DFT results

LaRhC2 (P41) was studied in DFT-r2SCAN, where its Pugh's ductility index (B/G) equals 2.61, its P-wave velocity VP equals 5.58 km/s, its speed of sound (transverse waves) equals 2.81 km/s, its average sound velocity equals 3.15 km/s, its Debye characteristic temperature equals 379 K and its minimum lattice thermal conductivity κ_min equals 1.0 W m⁻¹ K⁻¹.

Within DFT-r2SCAN, La2Ni3CuSi4 (P-4m2) (remark: metallic, and in good metals electrons carry most of the heat) is found to have a Pugh's ductility index (B/G) of 1.80, a P-wave velocity VP of 5.87 km/s, a speed of sound (transverse waves) of 3.32 km/s, an average sound velocity of 3.69 km/s, a Debye characteristic temperature of 433 K and a minimum lattice thermal conductivity κ_min of 1.1 W m⁻¹ K⁻¹.

La6NiGa2 (P-62m) was studied in DFT-r2SCAN (remark: metallic, and in good metals electrons carry most of the heat), where its Pugh's ductility index (B/G) equals 3.01, its P-wave velocity VP equals 3.00 km/s, its speed of sound (transverse waves) equals 1.44 km/s, its average sound velocity equals 1.62 km/s, its Debye characteristic temperature equals 157 K and its minimum lattice thermal conductivity κ_min equals 0.35 W m⁻¹ K⁻¹.

HfRuSi (Ima2) was studied in DFT-r2SCAN (remark: metallic, and in good metals electrons carry most of the heat), where its Pugh's ductility index (B/G) equals 1.78, its P-wave velocity VP equals 5.84 km/s, its speed of sound (transverse waves) equals 3.31 km/s, its average sound velocity equals 3.68 km/s, its Debye characteristic temperature equals 440 K and its minimum lattice thermal conductivity κ_min equals 1.1 W m⁻¹ K⁻¹.

Within DFT-r2SCAN, Sc4MgRu3 (P4/mmm) (remark: metallic, and in good metals electrons carry most of the heat) is found to have a Pugh's ductility index (B/G) of 2.04, a P-wave velocity VP of 5.19 km/s, a speed of sound (transverse waves) of 2.83 km/s, an average sound velocity of 3.15 km/s, a Debye characteristic temperature of 356 K and a minimum lattice thermal conductivity κ_min of 0.87 W m⁻¹ K⁻¹.

Sc8CS3 (R-3m) was studied in DFT-r2SCAN (remark: metallic, and in good metals electrons carry most of the heat), where its Pugh's ductility index (B/G) equals 1.65, its P-wave velocity VP equals 6.35 km/s, its speed of sound (transverse waves) equals 3.68 km/s, its average sound velocity equals 4.08 km/s, its Debye characteristic temperature equals 447 K and its minimum lattice thermal conductivity κ_min equals 1.0 W m⁻¹ K⁻¹.

ZnCoON (P4/nmm) was studied in DFT-r2SCAN, where its Pugh's ductility index (B/G) equals 3.52, its P-wave velocity VP equals 6.31 km/s, its speed of sound (transverse waves) equals 2.86 km/s, its average sound velocity equals 3.23 km/s, its Debye characteristic temperature equals 422 K and its minimum lattice thermal conductivity κ_min equals 1.3 W m⁻¹ K⁻¹.

Ir4ZnAl3 (Pmmm) was studied in DFT-r2SCAN (remark: metallic, and in good metals electrons carry most of the heat), where its Pugh's ductility index (B/G) equals 1.86, its P-wave velocity VP equals 5.48 km/s, its speed of sound (transverse waves) equals 3.07 km/s, its average sound velocity equals 3.41 km/s, its Debye characteristic temperature equals 428 K and its minimum lattice thermal conductivity κ_min equals 1.1 W m⁻¹ K⁻¹.

Sc2ReB6 (Pbam) was studied in DFT-r2SCAN (remark: metallic, and in good metals electrons carry most of the heat), where its Pugh's ductility index (B/G) equals 1.12, its P-wave velocity VP equals 8.87 km/s, its speed of sound (transverse waves) equals 5.66 km/s, its average sound velocity equals 6.22 km/s, its Debye characteristic temperature equals 869 K and its minimum lattice thermal conductivity κ_min equals 2.5 W m⁻¹ K⁻¹.

FeAlIrO6 (P-31c) was studied in r2SCAN+U, where its Pugh's ductility index (B/G) equals 1.89, its P-wave velocity VP equals 6.95 km/s, its speed of sound (transverse waves) equals 3.87 km/s, its average sound velocity equals 4.31 km/s, its Debye characteristic temperature equals 596 K and its minimum lattice thermal conductivity κ_min equals 1.8 W m⁻¹ K⁻¹.

LaNi4Sn12 (Im-3) was studied in DFT-r2SCAN (remark: metallic, and in good metals electrons carry most of the heat), where its Pugh's ductility index (B/G) equals 2.54, its P-wave velocity VP equals 3.99 km/s, its speed of sound (transverse waves) equals 2.03 km/s, its average sound velocity equals 2.27 km/s, its Debye characteristic temperature equals 239 K and its minimum lattice thermal conductivity κ_min equals 0.56 W m⁻¹ K⁻¹.

Within DFT-r2SCAN, Y3Pt12Sn (P4/mmm) (remark: metallic, and in good metals electrons carry most of the heat) is found to have a Pugh's ductility index (B/G) of 2.71, a P-wave velocity VP of 4.16 km/s, a speed of sound (transverse waves) of 2.07 km/s, an average sound velocity of 2.32 km/s, a Debye characteristic temperature of 269 K and a minimum lattice thermal conductivity κ_min of 0.70 W m⁻¹ K⁻¹.